First-principles data

According to r2SCAN, orthorhombic InZr₄ (Imma, no. 74) has an average Bader charge of Zr of 0.31 e and an average Bader charge of In of -1.22 e. At the r2SCAN level, triclinic Na₄SiO₄ (P-1, no. 2) shows an average Bader charge of Na of 0.86 e, an average Bader charge of Si of 3.28 e and an average Bader charge of O of -1.68 e. According to r2SCAN, orthorhombic GaNi₉B₈ (Cmcm, no. 63) has an average Bader charge of Ni of 0.18 e, an average Bader charge of Ga of 0.53 e and an average Bader charge of B of -0.27 e. At the r2SCAN level, tetragonal RuFeLaGe₂ (I-4m2, no. 119) shows an average Bader charge of La of 1.51 e, an average Bader charge of Fe of 0.30 e, an average Bader charge of Ru of -0.63 e and an average Bader charge of Ge of -0.59 e.